Calculated properties

[LDA] Hf3TiN4 [Cmmm, orthorhombic], zirconium atom occupying a hafnium lattice site (site 2 of 2), 8.33% Zr-doped: density of states within about 0.4 eV of the Fermi energy = 0.379 states/eV per atom
[PBEsol] TiNb2Cu [P4mm, tetragonal], neutral hydrogen at an interstitial site, 32-atom supercell: density of states within about 0.4 eV of the Fermi energy = 0.966 states/eV per atom
[SCAN+rVV10] TaMoRu3Pt3 [P-6m2, hexagonal], silver atom occupying a ruthenium lattice site, 1 of 9 replaced: density of states within about 0.4 eV of the Fermi energy = 0.571 states/eV per atom
[r²SCAN] Ba3AlSb2SO8 [P-1, triclinic], two solute atoms near each other: density of states within about 0.4 eV of the Fermi energy = 0.090 states/eV per atom
[PBEsol] RhPt2Zn4 [I4/mmm, tetragonal]: density of states within about 0.4 eV of the Fermi energy = 0.282 states/eV per atom
[r²SCAN] TiIn3 [I4/mmm, tetragonal]: density of states within about 0.4 eV of the Fermi energy = 0.499 states/eV per atom
[r²SCAN] YCu3Al2 [P6/mmm, hexagonal], neutral nitrogen at an interstitial site, 36-atom supercell: density of states within about 0.4 eV of the Fermi energy = 0.382 states/eV per atom
[PBEsol] Nb2Mn3Pt [R-3m, rhombohedral]: density of states within about 0.4 eV of the Fermi energy = 1.112 states/eV per atom